Computed values

According to r²SCAN, YSc2In2N5 (space group Cm) (under biaxial strain of +1.5% in the (001) plane) has an ε(0) of 56. According to GGA-PBEsol, dilithium peroxide (space group P42/mnm) (6 GPa) has an ε(0) of 7. According to r²SCAN, ordered ZnSn0.5Ge0.5P2 (space group I-4) (+2.4% shear deformation between [100] and [001]) has an ε(0) of 13. At the GGA-PBEsol level, strontium orthogermanate (space group Ama2) (under biaxial strain of -3% in the (010) plane) shows an ε(0) of 12. According to GGA-PBEsol, SrSnSeO6 (space group P312) (in the SrSnTeO6 lattice) has an ε(0) of 12. According to r²SCAN, Na2ThP2 (space group P-3m1) has an ε(0) of 20. At the r²SCAN level, Y2CN2O2 (space group P63/mmc) (under uniaxial strain of +1.5% in the [0001] direction) shows an ε(0) of 11. According to GGA-PBEsol, ordered BaMg2Se2.5S0.5 (space group C2) has an ε(0) of 16.